DFT results

[HSE06] Sc2SiTe (R-3m), substitutional P on the Si site (P_Si), 1 in 7: ΔE_sub = -2.18 eV
[r²SCAN] TiAl3-type InPd3, substitutional Be on the Pd site (Be_Pd) (site 2 of 2), 1 in 24: ΔE_sub = 0.60 eV